DFT results

Task: estimate the r2SCAN, with independent particles result for tetragonal CuAu6Zn2 [P42/mnm].
Answer: film's extinction coefficient k at 365 nm 2.29 and film's refractive index n at 365 nm 1.60

Q: What does r2SCAN, with independent particles give for hexagonal Ti3NbMn3 [P-6m2]?
A: The film's extinction coefficient k at 365 nm is 3.03 and the film's refractive index n at 365 nm is 2.56.

Task: estimate the r2SCAN, with independent particles result for tetragonal SmPdSb2 [P4/nmm].
Answer: film's extinction coefficient k at 365 nm 2.48 and film's refractive index n at 365 nm 2.16

Q: What does r2SCAN, with independent particles give for LaCd9Al2 [I41/amd]?
A: The film's extinction coefficient k at 365 nm is 3.82 and the film's refractive index n at 365 nm is 1.25.

Task: estimate the r2SCAN, with independent particles result for HfFeGe [P-62m].
Answer: film's extinction coefficient k at 365 nm 2.26 and film's refractive index n at 365 nm 2.80

Task: estimate the r2SCAN+rVV10, with independent particles result for orthorhombic Sr3Pd3Sn [Cmcm].
Answer: film's extinction coefficient k at 365 nm 1.91 and film's refractive index n at 365 nm 1.63

Q: What does r2SCAN, with independent particles give for Sc2Pd [Fd-3m]?
A: The film's extinction coefficient k at 365 nm is 2.35 and the film's refractive index n at 365 nm is 2.41.

Task: estimate the r2SCAN with the gap of HSE06, with independent particles result for Pd2Se3 [Pmmn].
Answer: film's extinction coefficient k at 365 nm 2.18 and film's refractive index n at 365 nm 2.87